Simulation summary

We ran HSE on a neutral K vacancy (V(K)) (12-fold site) in K₃NiO₂ (P4₂/mnm, no. 136) (24-atom cell) and found that its calculated gap between filled and empty levels is 1.289 eV, its net spin moment of the cell is 5 μB and its largest spin moment on one atom is 1.463 μB.

We ran LDA on Lu on the Hf site (Lu(Hf)) in HfS₄Se₂Zr₂ (P3m1, no. 156) (1 in 4) (remark: doubtful) and found that its net spin moment of the cell is 0.000 μB and its largest spin moment on one atom is 0.000 μB.

When CoFe₂Ni₂Pt (110) (P4mm, no. 99) (7.3 Å film) is calculated with r²SCAN, the net moment is 1.62 μB per atom.

When a neutral Pt vacancy (V(Pt)) (site 5 of 5) in La₂PPt₈ (Cm, no. 8) (33-atom cell, from the pure elements) is calculated with r²SCAN+SOC (remark: doubtful: it includes the strain energy of another functional's geometry), the defect formation energy is 2.00 eV.